First-principles data

Calculations on the Hf_Zr-Cl_O associate in monoclinic O2Zr (space group P21/c) (charge 0, spin 1/2, on the O site with 3 Zr at a mean 2.09 Å, about C1 symmetry, nucleus: Zr with 7 O at 2.06 to 2.29 Å, 5.58 Å from the atom with the most spin) with DD-PBE0 on HSE06 geometries (remark: hardly checked against measurements for such a metal; the orbital term is left out, and may be large; the isotropic part lacks core polarization) yield a ⁹¹Zr anisotropic hyperfine coupling constant b (A∥ = a + 2b) of 0.32 MHz.

Calculations on dissociative attachment of an electron to an isolated NbCl5(thf) molecule to give NbCl4(thf) and an atomic chlorine anion (thf: tetrahydrofuran) with PBE0-D3(BJ)//ωB97X-D3(BJ) (remark: not checked against measurements) yield a thermochemical threshold Eth(0 K) of -0.64 eV.

With HSE06-D3(BJ) on r2SCAN+rVV10 geometries, we obtain for a parallel bilayer of GaSe-type GaTe midway between AbbA BccB and AbbA CaaC stacking (sites lettered from the bottom, anions in capitals) (remark: not checked against measurements; sensitive to the layer spacing, which this method didn't relax) a total energy minus that of the AbbA BccB stacking sequence of 30.80 meV per unit cell.

With HSE06+D3(BJ), we obtain for an O vacancy near the interface of amorphous HfO2 on monolayer WS2 (6.1 Å into the amorphous HfO2 from interface 1, at a site bonded to 3 Hf) (remark: one site in one model; one charge is only metastable; this method missed its lab check) a mass-weighted displacement ΔQ between charge states +1 and 0 of 5.7 amu^½ Å.

With DFT (r2SCAN), we obtain for an ordered substitutional alloy with Nb occupying 1/16 of the W sites in W (space group Im-3m) (neutral W15Nb supercell, space group Pm-3m, uniaxial tension along [100], transverse stresses relaxed) a transverse strain ε⊥ orthogonal to [010] and the load under an applied tensile strain of 1% of -0.3 %, a transverse strain ε⊥ orthogonal to [010] and the load under an applied tensile strain of 2.5% of -0.6 %, a transverse strain ε⊥ orthogonal to [010] and the load under an applied tensile strain of 5% of -1.3 %, a transverse strain ε⊥ orthogonal to [010] and the load under an applied tensile strain of 7.5% of -2.0 %, a transverse strain ε⊥ orthogonal to [010] and the load under an applied tensile strain of 10% of -2.7 % and a transverse strain ε⊥ orthogonal to [010] and the load under an applied tensile strain of 12.5% of -3.5 %.

With rev-vdW-DF2, we obtain for the reaction Ir(MeCp)(cod)* → Ir(MeCp)* + cod* on Ir(111) precovered with 7.4 O per nm² (1.61 nm² cell, cod: 1,5-cyclooctadiene) (remark: DFT didn't follow the whole path) an iridium-carbon distance in the activated complex (bond being broken) of 2.14 Å, a magnitude of the TS imaginary frequency with the slab atoms held fixed of 142 cm⁻¹, a total net Bader charge of the adsorbed species in the TS geometry of 0.69 e and a ZPE difference between transition state and initial state of -0.09 eV.

Calculations on the gas-phase ligand exchange GaH2(CH3) + AlH3 → GaH3 + AlH2(CH3) with transition-state theory with Eckart tunneling on ωB97M-V//ωB97X-D3(BJ) (remark: not checked against measurements; overstated, as the saddle lies below the reactants; the pair may be trapped as a complex) yield a base-10 logarithm of the limiting high-pressure rate constant k∞ in cm³ molecule⁻¹ s⁻¹ at 100 °C of -9.4, a base-10 logarithm of the limiting high-pressure rate constant k∞ in cm³ molecule⁻¹ s⁻¹ at 200 °C of -9.7, a base-10 logarithm of the limiting high-pressure rate constant k∞ in cm³ molecule⁻¹ s⁻¹ at 300 °C of -10.2 and a base-10 logarithm of the limiting high-pressure rate constant k∞ in cm³ molecule⁻¹ s⁻¹ at 400 °C of -10.6.

With hybrid DFT (HSE06), we obtain for Ca on Ga's site next to Ge on Ga's site in beta-Ga2O3 (space group C2/m) (charge +1, spin 1/2, on the Ga site with 4 O at a mean 1.84 Å and the Ga site with 6 O at a mean 2.00 Å, about C1 symmetry, nucleus: O with 2 Ga at 1.91 to 2.07 Å and 1 Ca at 2.31 Å, with the most spin) a ¹⁷O principal hyperfine coupling constant (smallest in magnitude) of 71.1 MHz, a ¹⁷O principal hyperfine coupling constant (middle by magnitude) of 74.3 MHz, a principal component of A(¹⁷O) with the largest absolute value of -307 MHz and a core correction A1c to the ¹⁷O Fermi-contact hyperfine coupling of 107 MHz.

With r2SCAN+rVV10, we obtain for a surface Al atom (bonded to 7 Al, and to O of the adsorbate; 0.2 Å above the adsorbate-free surface's top heavy atom; one of 2 alike) beside intact adsorbed CO2 on clean (111) surface of aluminum (surface coverage 0.91 nm⁻²) (remark: at best metastable, as a reacted form is lower) an Al-Al bond length (min) of 2.68 Å, a length of the longest aluminum–aluminum bond of 2.95 Å and a length of the Al-O bond to the adsorbed species of 1.85 Å.

With rev-vdW-DF2, we obtain for Al(CH3CH(CH2)CH3)(dmap) adsorbed on Al-terminated NiAl(100) (dmap: 1-dimethylamino-2-propoxide) a q_ads (Bader) of -0.72 e, a ΔΦ (after minus before adsorption) at one adsorbate per 1.49 nm² of -0.79 eV and a highest unscaled harmonic adsorbate frequency ω_max of 3022 cm⁻¹.

With harmonic transition-state theory on rev-vdW-DF2, we obtain for Al(Me-amd)Cl2* → Al(Me-amd)Cl* + Cl* on the Al/Ru-terminated RuAl(110) surface (Me-amd: N,N'-dimethylacetamidinate) (remark: this method missed its lab check on barriers) a log10(kf/s⁻¹) at 200 °C of 11.0, a log10(kf/s⁻¹) at 300 °C of 11.2, a log10(kf/s⁻¹) at 400 °C of 11.3, a base-10 logarithm of the per-site reverse rate constant in s⁻¹ at 300 °C and unit coverages of 9.7 and a common logarithm of the reaction probability per molecule striking the surface from the gas at 300 °C of 0.0.

With r2SCAN+rVV10, we obtain for a single Co adatom on one pseudomorphic layer of Cu grown on Pt(111) (remark: it's partly embedded in the top layer; the added element's arrangement is assumed) a closest Cu separation at the energetically most favourable adsorption site of 2.32 Å, a height above the topmost atom of the clean surface at the most stable adsorption site of 0.94 Å, a Bader charge in the most favourable adsorption site of 0.27 e and an abs(ms) of the adatom from Hirshfeld partitioning, lowest-energy adsorption site of 2.24 μ_B.

With HISS, we obtain for the Ta_Ga defect in CuAu-I ordered As2GaIn (space group P-4m2) (total spin moment of 0 μB in the +2 charge state and 1 μB in the +1 charge state) (remark: such barriers missed their lab check, and real ones can be far lower) a classical electron capture barrier at charge +2 from the configuration coordinate diagram of 0.81 eV, a Marcus electron-capture barrier, q = +2 of 0.76 eV, a ΔEb for hole capture, q = +1 (classical, from potential energy curves along the configuration coordinate) of 0.00 eV and a Marcus activation energy for hole capture by the defect in charge state +1 of 0.00 eV.

Calculations on the reaction RhF5* → RhF4* + F* on Si-terminated MnP-type RhSi(011) (axes b < a < c) precovered with 7.6 F per nm² (1.58 nm² cell) with optB88-vdW//rev-vdW-DF2 (remark: the same calculation in rev-vdW-DF2 missed its lab check on clean surfaces' barriers; the surface itself rearranges; the layer rearranges into a higher form than its reference, and a lower one may exist; an adsorbed state may be short-lived; the search may have missed a lower arrangement of the layer) yield a forward activation barrier from the adsorbed reactant of 0.10 eV.

Calculations on the W_Al defect in α-Al2O3 (space group R-3c) (total spin moment of 0 μB in the +3 charge state and 1 μB in the +2 charge state) with hybrid DFT (HSE06) (remark: a lower state was found; such values missed their lab check) yield a luminescence band width at 0 K for capture of a hole by the defect with charge +2 of 0.73 eV.

Calculations on Y interstitial in a-Ta4N (initial guess: largest voids, structure relaxed, mean across sites) with DFT (r2SCAN) (remark: a learned potential made the glass) yield a Bader partial charge of yttrium at rest, not at the saddle point of 1.37 e, a Bader atomic volume of Y in the relaxed resting position of 14.5 Å3, an on-site magnetic moment of yttrium in its relaxed configuration of 0 μ_B and a nearest-neighbor distance of Y in the relaxed structure of 2.42 Å.

Calculations on an In atom (bonded to 5 O; to 6 O without the defect; 3.99 Å from the defect) at interstitial H (charge -1; as a hydroxyl; nearest metals Ga at 2.6 Å, In at 2.6 Å, In at 2.6 Å, Ga at 3.1 Å and In at 3.2 Å) in a-In-Ga-O (cation ratio In:Ga = 1:1) with HSE06 on r2SCAN geometries (remark: such values missed their lab check, which had only other elements; a learned potential made the glass; it may ionize in a larger cell; metals trap two of the electrons, and in HSE06 such forms are almost never as stable as charge +1; includes a lasting rearrangement of the glass) yield a ¹¹⁵In quadrupole coupling C_Q (eQV_zz/h) of 306 MHz.

Calculations on wurtzite Zn0.67Mg0.33O with silicon substituted on 2.08% of cation sites and a compensating cation-vacancy concentration of 2.08% of cation sites (fully relaxed, single Zn30Mg16SiO48 SQS) with DFT (PBEsol) (remark: not checked against measurements) yield a vL along c at constant D of 6.55 km/s.

With r2SCAN+rVV10//rev-vdW-DF2, we obtain for the surface reaction SiF3_ads → SiF2_ads + F_ads on CoSi2(110), Co/Si termination (remark: not checked against measurements) a surface reaction energy ΔE, each adsorbate in its own cell of 0.41 eV.

With HSE06 on r2SCAN geometries, we obtain for an O atom (bonded to 1 In and 3 Zn; 3.11 Å from the defect) at interstitial H (charge -1; as H on metal; nearest metals In at 1.8 Å, Zn at 2.5 Å, Zn at 2.6 Å, Zn at 2.7 Å and Zn at 3.2 Å) in amorphous In-Zn oxide (In:Zn = 1:3) (remark: such values missed their lab check; a learned potential made the glass; usually not the lowest form at this charge) a nuclear quadrupole coupling constant C_Q of ¹⁷O of -1.82 MHz.

With PBEsol on HSE06 geometries, we obtain for the Zn_Al-Mg_Al associate in AlN (charge -1, spin 1/2, about Cs symmetry, nucleus: Al with 4 N at 1.86 to 1.90 Å, 1.86 Å from the atom with the most spin, mean of 2 alike) (remark: the isotropic part lacks core polarization) a ²⁷Al isotropic hyperfine coupling constant of -17.1 MHz and a b(²⁷Al) = (A∥ − A_iso)/2 of 0.50 MHz.

Calculations on gaseous Ge(dmae)2 (name: bis(2-dimethylaminoethoxo)germanium) with G0W0@ωB97X-D3(BJ)//ωB97X-D3(BJ) yield a BE of occupied level 13 (levels counted from the highest, degeneracies grouped) of 14.3 eV, a BE of occupied level 14 (levels counted from the highest, degeneracies grouped) of 14.7 eV, a BE of occupied level 15 (levels counted from the highest, degeneracies grouped) of 15.2 eV, a BE of occupied level 16 (levels counted from the highest, degeneracies grouped) of 15.9 eV, a BE of occupied level 17 (levels counted from the highest, degeneracies grouped) of 16.5 eV and a BE of occupied level 18 (levels counted from the highest, degeneracies grouped) of 16.8 eV.

With DFT (r2SCAN), we obtain for a Ga atom (neighbours O at 1.78, 1.79 and 1.83 Å; H at 1.70 Å; nearest metal Ga at 2.90 Å; 1.7 Å from the defect) at an O vacancy holding one H (charge +1; as H on metal; the missing O was bonded to 2 Ga and 1 Zn; nearest metals Ga at 2.0 Å, Ga at 2.0 Å, Zn at 2.6 Å, Ga at 3.1 Å and Ga at 3.3 Å) in a-Ga-Zn-O (cation ratio Ga:Zn = 5:1) (remark: such values missed their lab check; a learned potential made the glass) a ⁷¹Ga quadrupolar coupling constant C_Q of 23.7 MHz and an EFG tensor asymmetry of 0.19.

With PBEsol ΔSCF on HSE06 geometries, we obtain for an O atom (bonded to 3 Ga at 1.87 to 1.95 Å; 3.5 Å from the defect's centre; 3.9 Å into the amorphous InGaZnO4 from the interface) at N on O's site with added H (charge 0; 0.7 Å into the amorphous InGaZnO4 from the interface) in a stack of amorphous Al2O3 on amorphous InGaZnO4 (remark: atoms' shifts narrowly missed their lab check; one small model of the interface; includes a wider rearrangement of the stack) a ΔBE(O 1s) vs. the interior mean of defect-free amorphous InGaZnO4 of 0.50 eV, an O 1s binding energy shift due to initial-state effects, relative to the line averaged over the interior of the amorphous InGaZnO4 before the defect is introduced of 0.18 eV and a final-state shift ΔEFS(O 1s) vs. the mean line inside a-InGaZnO4 without the defect of 0.32 eV.

With TASK, we obtain for interstitial H near the interface of GeO2 on Ge(001) (1.9 Å into the amorphous GeO2 from interface 2, bonded to 1 O at charge +1, bonded to 1 Ge at charge -1) (remark: one site in one model; shallow levels aren't counted; its rebonding leaves an atom further out short of a bond) a thermodynamically stable charge state with the Fermi level at the Ge valence band maximum of 1 e and a q at EF = E_CBM of Ge of -1 e.

Calculations on the sublimation 1/3 Al3(C6H18PSi2)3H6(s) → AlC6H20PSi2(g) (C6H18PSi2 has SMILES C[Si](C)(C)[P-][Si](C)(C)C) (molecular crystal, space group P63) with r2SCAN-D4//rev-vdW-DF2 (remark: the same calculation in rev-vdW-DF2 missed its lab check on differences between like compounds) yield an electronic sublimation energy (no vibrational corrections) of 180.0 kJ/mol and a molar sublimation enthalpy Δ_subH_m(298 K) of 173.8 kJ/mol.

Calculations on Hf on La's site next to Sr on La's site in hexagonal La2O3 (space group P-3m1) (charge -2, on the O site with 4 La at 2.37 to 2.45 Å, atom: Sr with 7 O at 2.42 to 3.01 Å, part of the defect) with DFT (r2SCAN) yield a ground-state Bader charge of Sr of 1.57 e.

Calculations on BP:Ge (F-43m, N_Ge = 6.7×10²⁰ cm⁻³, 1.56% of P sites) (non-SOC calculation, ordered array of neutral impurities, host at its undoped r2SCAN lattice constants) with LAK on r2SCAN geometries (remark: not checked against measurements) yield a change in VBM energy due to doping, with the host atom cores as reference of 0.144 eV, a band-unfolding weight of the VBM state of 89 %, a Ge contribution to the valence band maximum of 5.0 %, an energy shift of the bottom of the conduction band on doping, with the cores of the host atoms lined up of 0.039 eV, a spectral weight retained by the conduction band edge of 99 % and a projection of the CBM state onto Ge of 0.4 %.

With r2SCAN+rVV10, we obtain for Ruddlesden-Popper Sr5Ti4O13 with Ti-site Sn substitution (x = 1/2 per formula unit) (zero stress, C2, axes of the ideal RP cell with a ≤ b) (remark: this method missed its lab check; functionals disagree on whether it's polar) a soft-mode wavenumber along a of 40 cm⁻¹, a soft-mode frequency (E ∥ b) of 43 cm⁻¹, a soft phonon frequency for polarization along c of 147 cm⁻¹, a proportion of the ionic dielectric response along a arising from the soft phonon of 0.14, a fraction of the b-axis ionic permittivity due to the soft mode of 0.20 and a soft-mode share of the c-axis lattice permittivity of 0.18.

With RPBE//r2SCAN+rVV10, we obtain for the reaction SiCl4(g) → SiCl3* + Cl* (dissociative adsorption; SiCl3 goes to the Ge rest atom and Cl to the Ge adatom) at an adatom and the nearest rest atom (bare Ge and bare Ge) on clean Ge(111)-2×2 with adatoms (1.66 nm² cell) (remark: not checked against measurements) an E_ads of the unreacted molecule (negative = bound) of 0.25 eV and an energy change on going from the separated reactants to the product of -0.30 eV.

Calculations on wurtzite AlN with hafnium substituted on 6.25% of cation sites and a compensating cation-vacancy concentration of 2.08% of cation sites (ε = -1% (biaxial), (0001) film, Al44Hf3N48 SQS supercell, collective wurtzite-to-wurtzite inversion via the layered-hexagonal geometry) with r2SCAN+rVV10 yield an average relative displacement of anions and cations on polarization reversal of 1.189 Å and a path-averaged Z* per anion of -2.94 e.

With DD-r2SCAN, we obtain for the W_i defect in baddeleyite-type HfO2 (total spin moment of 0 μB in the +2 charge state and 1 μB in the +1 charge state) (remark: a lower electronic state was found; other motions may carry the capture; the host also self-traps holes; such barriers missed their lab check, and real ones can be far lower) a Marcus activation energy for hole capture by the defect in charge state +1 of 1.52 eV.